Simulation summary

Task: estimate the DFT-r2SCAN result for Ag3SbS4 [Pmn21].
Answer: density 4.92 g/cm³, energy above competing phases 9 meV/atom and cohesive energy 3.05 eV/atom

Q: What does DFT-r2SCAN give for ReRh2Pt [P4/mmm]?
A: The density is 17.02 g/cm³, the energy above competing phases is 3 meV/atom, the cohesive energy is 6.18 eV/atom and the states at Fermi level is 0.84 per eV per atom.

Task: estimate the DFT-r2SCAN result for ScNiAs [F-43m].
Answer: density 6.10 g/cm³, energy above competing phases 7 meV/atom and cohesive energy 4.93 eV/atom

Task: estimate the DFT-r2SCAN result for Y2MgNi2 [P4/mbm].
Answer: density 5.25 g/cm³, energy above competing phases 1 meV/atom, cohesive energy 4.17 eV/atom and states at Fermi level 0.68 per eV per atom

Q: What does DFT-r2SCAN give for LiPt3B [P-62m]?
A: The density is 15.24 g/cm³, the energy above competing phases is 129 meV/atom, the cohesive energy is 5.39 eV/atom and the states at Fermi level is 0.32 per eV per atom.

Experiment gives WC (P-6m2) a density of 15630 kg/m³, or 15.63 g/cm³ (hexagonal) and a cohesive energy of 376 kcal/mol.
Task: estimate the DFT-r2SCAN result for hexagonal tungsten carbide [P-6m2].
Answer: density 15.61 g/cm³, energy above competing phases -172 meV/atom, cohesive energy 7.97 eV/atom and states at Fermi level 0.14 per eV per atom

Task: estimate the DFT-r2SCAN result for PtBe [P213].
Answer: density 14.34 g/cm³, cohesive energy 5.39 eV/atom and states at Fermi level 0.281 per eV per atom

Q: What does DFT-r2SCAN give for Lu5Pt2Sn [I4/mcm]?
A: The density is 12.03 g/cm³, the energy above competing phases is 16 meV/atom, the cohesive energy is 5.52 eV/atom and the states at Fermi level is 0.83 per eV per atom.

Q: What does DFT-r2SCAN give for LaRh [P63/mmc]?
A: The density is 8.07 g/cm³, the cohesive energy is 5.21 eV/atom and the states at Fermi level is 0.235 per eV per atom.

Task: estimate the DFT-r2SCAN result for Mg2Au3PaO6 [P6322].
Answer: density 9.52 g/cm³, energy above competing phases 33 meV/atom and cohesive energy 5.21 eV/atom

Q: What does DFT-r2SCAN give for SrCu [P63/mmc]?
A: The density is 4.02 g/cm³, the energy above competing phases is -29 meV/atom, the cohesive energy is 2.92 eV/atom and the states at Fermi level is 0.51 per eV per atom.

In experiments on NbPS (Immm), the density is 5.29 g/cm³ (powder).
Task: estimate the DFT-PBE result for NbPS [Immm].
Answer: density 5.27 g/cm³, energy above competing phases 58 meV/atom, cohesive energy 5.36 eV/atom and states at Fermi level 0.64 per eV per atom

Q: What does DFT-r2SCAN give for ScZr [P4/mmm]?
A: The density is 4.76 g/cm³, the energy above competing phases is 71 meV/atom, the cohesive energy is 4.80 eV/atom and the states at Fermi level is 0.89 per eV per atom.

Q: What does DFT-r2SCAN give for CsPb4LaF12 [C2]?
A: The density is 6.78 g/cm³, the energy above competing phases is 28 meV/atom and the cohesive energy is 4.47 eV/atom.

In experiments on K2ZrO3 (Pnma), the density is 3.3 g/cm³ (single crystal, X-ray density, X-ray diffraction).
Task: estimate the DFT-r2SCAN result for potassium zirconate (K2ZrO3) [Cmcm].
Answer: density 3.35 g/cm³, energy above competing phases 6 meV/atom and cohesive energy 5.33 eV/atom

Q: What does r²SCAN+rVV10 give for NiCuH [P4/mmm]?
A: The density is 8.60 g/cm³, the energy above competing phases is 6 meV/atom, the cohesive energy is 3.80 eV/atom and the states at Fermi level is 0.22 per eV per atom.

In experiments on Be2SiO4 (phenacite, R-3), the density is 2.99 g/cm³ (theoretical density).
Task: estimate the DFT-r2SCAN result for beryllium silicate (Be2SiO4) [I-42d].
Answer: density 3.22 g/cm³, energy above competing phases 75 meV/atom and cohesive energy 6.31 eV/atom

Task: estimate the r²SCAN+rVV10 result for BaPt2 [P6/mmm].
Answer: density 11.49 g/cm³, energy above competing phases 71 meV/atom, cohesive energy 5.62 eV/atom and states at Fermi level 0.10 per eV per atom

Task: estimate the DFT-r2SCAN result for Ba2ZnCl6 [P21].
Answer: density 3.63 g/cm³, energy above competing phases 26 meV/atom and cohesive energy 3.89 eV/atom

When CuAlO2 (R-3m) is measured, the density is 5.104 g/cm³ (rhombohedral, X-ray).
Q: What does r²SCAN+rVV10 give for delafossite copper aluminum oxide [R-3m]?
A: The density is 5.18 g/cm³, the energy above competing phases is -23 meV/atom and the cohesive energy is 5.72 eV/atom.

Q: What does r²SCAN+rVV10 give for uranyl selenite (UO2(SeO3)) [P21/m]?
A: The density is 6.36 g/cm³, the energy above competing phases is -28 meV/atom and the cohesive energy is 5.51 eV/atom.

In the lab, InOF (Fddd) shows a density of 6.6 g/cm³.
Task: estimate the r²SCAN+rVV10 result for InOF [R-3m].
Answer: density 6.43 g/cm³ and cohesive energy 4.35 eV/atom

In the lab, LaTe (Fm-3m) shows a density of 6.68 g/cm³ (cubic, theoretical density).
Task: estimate the DFT-PBE result for rock-salt LaTe [Fm-3m].
Answer: density 6.49 g/cm³, energy above competing phases -169 meV/atom, cohesive energy 4.92 eV/atom and states at Fermi level 0.77 per eV per atom

Task: estimate the DFT-r2SCAN result for Li11Ir7Pt4Ga22 [I4/mmm].
Answer: density 10.17 g/cm³, energy above competing phases 9 meV/atom, cohesive energy 4.04 eV/atom and states at Fermi level 0.32 per eV per atom

Task: estimate the vdW-DF3-opt2 result for TlBiCl6 [C2/m].
Answer: density 4.60 g/cm³

Task: estimate the DFT-r2SCAN result for CrAl6 [Cmcm].
Answer: density 3.23 g/cm³, energy above competing phases 80 meV/atom, cohesive energy 3.61 eV/atom and states at Fermi level 0.40 per eV per atom

Q: What does DFT-r2SCAN give for ordered Ba0.5Sr0.5TiO3 [R3m]?
A: The density is 5.54 g/cm³, the energy above competing phases is 9 meV/atom and the cohesive energy is 6.45 eV/atom.

Q: What does r²SCAN+D4 give for Zn2SbI [I-42d]?
A: The density is 5.16 g/cm³ and the energy above competing phases is 31 meV/atom.

Q: What does r²SCAN+rVV10 give for Ti4CH3 [R-3m]?
A: The density is 4.53 g/cm³, the energy above competing phases is 68 meV/atom, the cohesive energy is 4.88 eV/atom and the states at Fermi level is 0.49 per eV per atom.

Q: What does r²SCAN+rVV10 give for WS2Cl2 [C2/m]?
A: The density is 4.56 g/cm³, the energy above competing phases is 225 meV/atom and the cohesive energy is 4.10 eV/atom.

Q: What does DFT-r2SCAN give for KYO2 [R-3m]?
A: The density is 4.15 g/cm³, the energy above competing phases is -141 meV/atom and the cohesive energy is 5.68 eV/atom.

Task: estimate the DFT-r2SCAN result for Li6SnGe2O9 [C2].
Answer: density 4.64 g/cm³, energy above competing phases 10 meV/atom and cohesive energy 4.66 eV/atom